DFT results

rev-vdW-DF2 predicts that the band of the wag of BH2 bonded to two Si (one mode per cell) at the reacting site after the step B2H6(g) → BH3* + BH3(g) (at the two atoms of one dimer (bare Si and bare Si)) on otherwise H-covered Si(001)-2×1 (2.4 nm² cell) (remark: the product may have lower forms) has a harmonic wavenumber of 730 cm-1.

rev-vdW-DF2 gives CHOH on Cl-precovered Mo(110) (5.3 Cl/nm²) (1.12 nm² cell) (remark: this method missed its lab check on clean surfaces) a formation energy (against CH4(g), H2O(g) and H2(g)) of 1.40 eV.

HISS predicts that H interstitial in amorphous In-Ga-Zn-O (In:Ga:Zn = 2:2:1) (168-atom sample no. 5, Fermi level at the conduction band minimum, against ½H2) (remark: a learned potential made the glass; not checked against measurements) has a formation energy at the most stable site (charge +1) of -1.01 eV and a formation energy at the most stable site (charge -1, counting only the hydride at -1) of 0.04 eV.

r2SCAN molecular dynamics gives the recoil ejection of Cu from the surface of initially bare Cu(111), then modified (added F: 1.5 per nm²) (kick along the outward normal to the Cu atom, which has 9 Cu-Cu and 1 Cu-F bonds to the surface and lies 1.40 Å below the highest atom, 0.66 nm² cell at 0 K, one trajectory after a recoil of 5.706 eV) (remark: may be off, as the trajectory didn't conserve energy well) a kinetic energy of the Cu along the normal (at 121.97 fs) of 0.95 eV and a kinetic energy of the Cu along the normal (at 154.66 fs) of 0.71 eV.

r2SCAN-D4/SMD//B3LYP-D4 gives aqueous-phase scission of the zirconium–oxygen bond in ZrF3-OZr(OH)3 (a molecular model for ZrO2) by HF (3 further explicit waters, etchant at 1 mol/L, an alternative to the lowest path found, a path on which the metal first binds the new group) (remark: this method missed its lab check; the metal has fewer neighbors than in many solids, so may react far more easily than its film; the metal may hold too few waters; ωB97M-V's barriers on metals are below measured ones; forms with a further bridge, which can be much lower, were left out) a Gibbs energy barrier at 25 °C (largest rise from the reactants or any minimum reached first) of 53.2 kJ/mol.

HSE gives a H–Sn defect pair (H_i–Sn_Hf) in monoclinic HfO2 (space group P21/c, monoclinic) (charge 0, spin 1/2, about C1 symmetry, nucleus: Hf with 7 O at 2.06 to 2.23 Å, 3.95 Å from the atom with the most spin) (remark: this charge is never the stable one; the isotropic part lacks core polarization) a principal ¹⁷⁷Hf hyperfine value (smallest in size) of 6.12 MHz, a principal ¹⁷⁷Hf hyperfine value (middle in size) of 6.49 MHz and a principal ¹⁷⁷Hf hyperfine value (largest in size) of 8.62 MHz.

r2SCAN+rVV10 predicts that the reaction Ru(chd)(CO)3 → C9H7O3Ru* + H* (by C-H scission; Ru(chd)(CO)3 = tricarbonyl(1,3-cyclohexadiene)ruthenium) at a full inhibitor layer of ethanol (bound by EtOH → C2H5O* + ½ H2; 5.7 per nm²), less one molecule per cell, on Ru (0001), bare (1.57 nm² cell) (remark: an unconfirmed saddle; the inhibitors move aside, over an unknown barrier) has a Bader charge of the reacting Ru atom at the transition state of 0.04 e, a Bader charge of the reacting C atom at the transition state of -0.22 e and a Bader charge of the reacting H atom at the transition state of 0.02 e.

HSE06 on r2SCAN+rVV10 geometries predicts that an 8-layer stack of MoS2 in AbA BcB CaC AbA BcB CaC AbA BcB stacking (sites lettered from the bottom, anions in capitals) (remark: not checked against measurements) has a mean electrostatic potential at layer 8's atoms minus layer 7's (from the bottom) of -57.8 mV.

PBEsol ΔSCF on r2SCAN+rVV10 geometries predicts that a C atom (bonded to 2 H and 2 C; C-C 1.52 Å) of intact adsorbed BuPO3H2 on dried a-SiO2 with strained, exposed Si atoms and 1.4 free OH groups per nm² (coverage 0.69 per nm²) (remark: its lab check passed, but had no case like this; one small patch, and a learned potential made the glass; the surface is metastable, as it has a lower form; at best metastable, as a reacted form is lower) has a core-level C 1s binding energy (from the vacuum level of the adsorbate-free surface, calibrated to one measured line) of 291.18 eV.

CCSD(T)//ωB97X-D3(BJ) gives the gas-phase EI fragmentation pathway TiH2F2 + e⁻ → TiH2F + F⁺ + 2e⁻ (remark: not checked against measurements) a thermochemical threshold energy at 0 K of 23.52 eV.

harmonic transition-state theory on RPBE//rev-vdW-DF2 gives the reaction Co(tmeda)Cl2* + H* → Co(tmeda)Cl* + HCl* on Al/Co-terminated CoAl(110) (tmeda: tetramethylethylenediamine) (remark: may include the slab's own magnetism; only an estimate, as no saddle converged) a log10 of the forward rate constant in s⁻¹ (200 °C, per site at unit coverages) of -1.3, a log10 of the forward rate constant in s⁻¹ (300 °C, per site at unit coverages) of 1.2 and a log10 of the forward rate constant in s⁻¹ (400 °C, per site at unit coverages) of 3.0.

r2SCAN ΔSCF on r2SCAN+rVV10 geometries gives a surface Ge atom (bonded to H and 2 Ge, and to Al of the adsorbate; 0.2 Å above the adsorbate-free surface's top heavy atom) beside reacted AlMe2(OiPr) (inserted into a surface Ge-Si bond) on Si0.5Ge0.5(100)(2×1) surface with one hydrogen atom bonded to each end of every dimer (coverage 0.82 per nm²) (remark: its lab check passed, but had no case like this; one random arrangement of the alloy; a 3p hole stands in for the 3d one; other products may be lower) a core-level Ge 3d5/2 binding energy (from the vacuum level of the adsorbate-free surface, calibrated to one measured line) of 33.37 eV, a core-level Ge 3d5/2 binding-energy shift (relative to the substrate's own line) of -0.26 eV, an initial-state part of the Ge 3d5/2 shift (relative to the substrate's own line) of -0.51 eV and a final-state (screening) part of the Ge 3d5/2 shift (relative to the substrate's own line) of 0.25 eV.

transition-state theory with Eckart tunneling on PW6B95-D3(BJ)//ωB97X-D3(BJ) gives the gas-phase oxidative addition MoCp2 + H2O → MoHCp2(OH) (remark: the same calculation in ωB97M-V missed its lab check on rates; needs a change of spin, so may be far slower; may be far slower at low pressure) a log10 of the rate constant in cm³ molecule⁻¹ s⁻¹ (100 °C, singlet path, high-pressure limit) of -20.7, a log10 of the rate constant in cm³ molecule⁻¹ s⁻¹ (200 °C, singlet path, high-pressure limit) of -19.4, a log10 of the rate constant in cm³ molecule⁻¹ s⁻¹ (300 °C, singlet path, high-pressure limit) of -18.4 and a log10 of the rate constant in cm³ molecule⁻¹ s⁻¹ (400 °C, singlet path, high-pressure limit) of -17.7.

GGA-PBEsol gives a Cu atom occupying a Ru lattice site (CuRu) in Ru1 Si1 (space group Pm-3m, cubic) (remark: not checked against measurements) a formation energy relative to that of Cu's most stable site (extreme Ru-rich limit, where a native defect costs no energy) of 1.89 eV, a formation energy relative to that of Cu's most stable site (extreme Si-rich limit, where a native defect costs no energy) of 0.00 eV and a formation energy relative to that of Cu's most stable site (chemical potentials midway between their two extremes) of 0.34 eV.

LAK + Boltzmann transport with a constant mean free path predicts that C14 Laves phase CaCd2 (r2SCAN structure) (remark: not checked against measurements) has a transverse orbital magnetoresistance Δρ/ρ (averaged over three axes, with field times mean free path at 100 T nm) of 4.6 %, a transverse orbital magnetoresistance Δρ/ρ (averaged over three axes, with field times mean free path at 1000 T nm) of 82 %, a longitudinal orbital magnetoresistance Δρ/ρ (averaged over three axes, with field times mean free path at 100 T nm) of 2.0 % and a longitudinal orbital magnetoresistance Δρ/ρ (averaged over three axes, with field times mean free path at 1000 T nm) of 24 %.

scalar-relativistic Hartree-Fock predicts that an isolated pair of neutral P and Te atoms (lowest electronic state found, head-on collision, by centre-of-mass energy) (remark: not checked against measurements) has a distance of closest approach (at 1 eV) of 1.934 Å, a distance of closest approach (at 3 eV) of 1.823 Å, a distance of closest approach (at 10 eV) of 1.631 Å, a distance of closest approach (at 30 eV) of 1.397 Å, a distance of closest approach (at 100 eV) of 1.084 Å and a distance of closest approach (at 300 eV) of 0.816 Å.

PW6B95-D3(BJ)//ωB97X-D3(BJ) gives the gas-phase addition MoOF4 + SiH4 → MoH(SiH3O)F4 (remark: not checked against measurements) a reaction enthalpy at 298 K of 38.8 kJ/mol.

ωB97M-V//r2SCAN+rVV10 gives HCl/H:4H-SiC(0001), with each top-layer Si bonded to a single H (coverage 1.02 per nm², intact) (remark: not checked against measurements) an adsorption energy (negative if bound) of -0.12 eV.

HSE06 ΔSCF on r2SCAN+rVV10 geometries gives a surface O atom (bonded to Zn and Ga, and to C of the adsorbate; 0.4 Å below the adsorbate-free surface's top heavy atom) beside intact adsorbed CF2 on a-InGaZnO4 functionalized with OH at 6.9 groups/nm² (coverage 0.86 per nm²) (remark: its lab check passed, but had no case like this; one small patch, and a learned potential made the glass; the surface is metastable, as it has a lower form; a bond of the surface opens) a core-level O 1s binding energy (from the vacuum level of the adsorbate-free surface, calibrated to one measured line) of 536.70 eV and a core-level O 1s binding-energy shift (relative to the substrate's own line) of 2.17 eV.

scalar-relativistic MP2 predicts that an isolated system of one neutral phosphorus atom and one neutral gold atom (lowest electronic state found, relative to the separate atoms) (remark: not checked against measurements) has an interaction energy (1.1 Å apart) of 80.47 eV, an interaction energy (1.2 Å apart) of 49.63 eV, an interaction energy (1.3 Å apart) of 30.33 eV, an interaction energy (1.4 Å apart) of 18.01 eV, an interaction energy (1.5 Å apart) of 10.06 eV and an interaction energy (1.6 Å apart) of 4.932 eV.

harmonic transition-state theory on RPBE//rev-vdW-DF2 gives the reaction W(CO)6* + O* → W(CO)5* + CO2* on W(110) (remark: a lower minimum lies just before the saddle; DFT didn't follow the whole path) a log10 of the forward rate constant in s⁻¹ (200 °C, per site at unit coverages) of 5.3, a log10 of the forward rate constant in s⁻¹ (300 °C, per site at unit coverages) of 6.4 and a log10 of the forward rate constant in s⁻¹ (400 °C, per site at unit coverages) of 7.2.

r2SCAN+rVV10//rev-vdW-DF2 predicts that the (310) surface of CuAl (space group C2/m) (outer planes as cut: Al/Al/Al/Cu at depths of 0.0/0.1/0.2/0.5 Å, axes: 12.1 × 4.1 × 6.9 Å) (remark: not checked against measurements) has a surface energy (at mid-range chemical potentials) of 1.7 J/m2.

RPBE//r2SCAN+rVV10 gives the etch step *Rh + *Cl → RhCl(g) (the Rh is an adatom, and takes Cl from the terrace) on Rh(111) with 1.0 Cl per nm² on its terrace (0.99 nm² cell) (remark: not checked against measurements; its electronic state is in doubt; r2SCAN+rVV10's magnetism here may be an artefact) an activation barrier of 0.20 eV and a reverse barrier (from the adsorbed products) of 0.30 eV.

LC-ωPBE-D3(BJ)/SMD//B3LYP-D4 with no outer waters gives the aqueous complexation reaction [Co(C2H3N3)(H2O)5]2+ + C2H3N3 = [Co(C2H3N3)2(H2O)4]2+ + H2O (ligand, in any protonation state: 1,2,4-triazole) (remark: the same calculation in ωB97M-V/SMD missed its lab check; the method's mean absolute error on like measurements is 8.8 log units) a log10 of the binding constant at 25 °C of 0.4.